Simulation summary

## the gas-phase ligand exchange WH3Br2 + AlH3 → WH4Br + AlH2Br
CCSD(T)//ωB97X-D3(BJ) results
remark: not checked against measurements; strong spin-orbit coupling is left out
ΔHr(T = 298 K): 0.7 kJ mol⁻¹

## NiCl2···H2O2 precursor complex on the gas-phase protolysis pathway to Ni(OOH)Cl + HCl, triplet state
ωB97X-D3(BJ) results
H–Cl separation for the bond created by the reaction: 2.25 Å
H-Cl Mayer bond order (bond formed by the reaction): 0.10

## AlH3(N(CH3)3) adsorbed on Al/Rh-terminated RhAl(110) precovered with 11.9 F per nm², 1.01 nm² surface supercell
rev-vdW-DF2 results
remark: the surface itself rearranges; the layer rearranges into a lower form than its reference; an adsorbed state may be short-lived; it may split as it lands; the layer has a lower arrangement that the search missed; may include a further rebuilding of the surface
q_ads (Bader): 0.84 e
adsorption-induced work function shift Δφ: -1.80 eV
ω_max of the adsorbate (harmonic): 3071 cm-1

## substitutional defect Re_In in an unsupported InSe sheet one monolayer thick
r2SCAN+rVV10+SOC results
remark: such values missed their lab check
charge-state transition level (2+/+) referenced to the VBM: -0.32 eV
charge-state transition level (2+/+) under the CBM: 2.37 eV
Fermi-level position of the +2/+1 charge-state transition, with the vacuum level as zero: -6.56 eV
charge-state transition level (+/0) referenced to the VBM: 0.61 eV
charge-state transition level (+/0) under the CBM: 1.44 eV
Fermi-level position of the +1/0 charge-state transition, with the vacuum level as zero: -5.63 eV

## first transition state for acid hydrolysis with H3O⁺ of the Si-Ge bond between SiH2(OH) and GeH3 in a SiGe cluster model, in water, 3 further explicit waters, etchant at 1 mol/L, direct path with no adduct; at this point: Si-O forms, Si-Ge breaks and H transfer
ωB97M-V/SMD//B3LYP-D4 results
WBI(Si–Ge_leaving): 0.23
partial charge on the central Si from IAO population analysis: 1.31 e
net atomic charge of the leaving Ge from IAO population analysis: -0.36 e
Si-O Wiberg bond order (forming bond): 0.66

## the aqueous conversion of [VO(C2O4)(H2O)3] (distorted octahedral, doublet, ligand bound by 2 carboxyl O) to [VO(C2O4)(H2O)2] (square pyramidal, doublet, ligand bound by 2 carboxyl O), balanced by liquid water; ligand, in any protonation state: oxalate
ωB97M-V/SMD//B3LYP-D4 with no outer waters results
remark: not checked against measurements
standard free energy change ΔG° at 25 °C: 2.3 kJ mol⁻¹

## amorphous phase of In-Ga-Zn-O with 2:3:1 cation stoichiometry, O atom (bonded to 1 In and 2 Ga; 2.96 Å from the defect) at an O vacancy holding two H (charge 0; as two H on metals; the missing O was bonded to 2 In and 2 Ga; nearest metals Ga at 2.2 Å, In at 2.3 Å, In at 2.4 Å, Ga at 2.5 Å and In at 3.4 Å)
HSE06 on r2SCAN geometries results
remark: such values missed their lab check; a learned potential made the glass
¹⁷O quadrupolar coupling constant C_Q: 6.10 MHz

## TaC(110)/w-AlN(0001)/TaC(110) heterostructure under short-circuit boundary conditions, single-domain film of 8 cation layers, sharp interfaces, rocksalt TaC electrodes strained to the film lattice
PBEsol with a finer k-mesh on r2SCAN+rVV10 geometries results
remark: the same calculation in r2SCAN+rVV10 missed its lab check; an electrode reconstructed; includes any change in the interface's bonding
change in electron Schottky barrier height on polarization reversal (P away from minus toward the electrode): 0.08 eV

## elementary step CHCHCHCHCHO* + O* → CHCHCHCHCO* + OH* on Pt(111)
rev-vdW-DF2 results
length of the breaking C-H bond in the transition state: 1.52 Å
dTS(H-O), forming bond: 1.10 Å
ν‡ (magnitude of the imaginary frequency, fixed slab): 464 cm-1
net adsorbate charge at the transition state from Bader analysis: -0.47 e
ZPE correction to the forward barrier: -0.16 eV

## metathesis reaction ScBr3 + SiH2Cl2 → ScHBr2 + SiHBrCl2 in the gas phase
r2SCAN-D4//ωB97X-D3(BJ) results
remark: not checked against measurements
enthalpy of the singlet transition state for step 1 of 2 relative to the separated reactants at 298 K: 38.1 kJ mol⁻¹

## SiO2 on Si0.5Ge0.5(001) biaxially strained to the Si lattice constant, O atom (bonded to 2 Si at 1.63 to 1.64 Å with an angle of 132°; 2.5 Å from the defect's centre; 2.8 Å into the amorphous SiO2 from the interface) at an O vacancy (charge 0; 2.7 Å into the amorphous SiO2 from the interface) in a stack
r2SCAN ΔSCF on HSE06 geometries results
remark: atoms' shifts narrowly missed their lab check; one small model of the interface; the alloy is an ordered stand-in
O 1s core-level shift relative to the same atom in the defect-free structure: -0.31 eV

## clean Cu(110) single-crystal surface, ordered monolayer of the phosphonic acid C4H11O3P (R-PO(OH)2 → RPO3H* + ½ H2, R = butyl), Γ = 3.72 molecules nm⁻², 1/cell
rev-vdW-DF2 results
remark: not checked against measurements
substrate work function before coating: 4.73 eV